We ran r2SCAN + defect scattering theory on the rearranged defect that began as O on Li's site in LiAl [Fd-3m] (remark: not checked against measurements; a host atom left its site as it relaxed) and found that its Δρ$_0$/c in the dilute limit is 117 μΩ cm per at.%.
When a C–vacancy defect pair (C$_\text{i}$–v$_\text{Au}$) in Au [Fm$\bar{3}$m] is calculated with RPBE + defect scattering theory, the Δρ$_0$/c in the dilute limit is 10.4 μΩ cm per at.%.
When an additional atom of nickel in cobalt silicide (CoSi$_2$) [Fm$\bar{3}$m] (having taken the site of one Co, which it pushed off) is calculated with r2SCAN + defect scattering theory (remark: not checked against measurements; less reliable, as a host atom has left its site), the Δρ$_0$/c in the dilute limit is 6.99 μΩ cm per at.%.
We ran r2SCAN + defect scattering theory on interstitial O next to a vacancy of Nb in Nb [Im-3m] and found that its Δρ$_0$/c in the dilute limit is 7.61 μΩ cm per at.%.
When an added Zr atom in ZrSi [Cmcm] (having taken the site of one Si, which it pushed off) is calculated with PBEsol + defect scattering theory (remark: not checked against measurements; may not be converged with the cell's size; less reliable, as a host atom has left its site), the direction-averaged residual resistivity per atomic percent in the dilute limit is 69.9 μΩ cm per at.%.
We ran r2SCAN + defect scattering theory on off-center H on Al's site in Al3Nb [I4/mmm] (the 4d Al site, D022 structure) (remark: not checked against measurements; only the initial slope, as a whole at.% may add far less; another form may be the real one; another form has nearly the same energy) and found that its residual resistivity increase per at.% of defects along [100], dilute limit is 38.9 μΩ cm per at.%.
When interstitial N next to a vacancy of Os in OsAl [Pm-3m] is calculated with RPBE + defect scattering theory (remark: not checked against measurements; spin-orbit coupling would change it), the Δρ$_0$/c in the dilute limit is 10.9 μΩ cm per at.%.
When C at a vacancy of Au near Au on Al's site in AuAl intermetallic [P2$_1$/m] (replacing one 2e Al atom whose nearest neighbor is Au at 2.59 Å, cell with β = 92°) is calculated with r2SCAN + defect scattering theory (remark: not checked against measurements; less reliable, as a host atom has left its site; may depend on the cell's size), the direction-averaged residual resistivity per atomic percent in the dilute limit is 44.0 μΩ cm per at.%, the residual resistivity increase per at.% of defects along [100], dilute limit is 62.8 μΩ cm per at.%, the Δρ$_0$,b/c in the dilute limit is 44.5 μΩ cm per at.% and the Δρ$_0$,c per at.% in the dilute limit is 24.8 μΩ cm per at.%.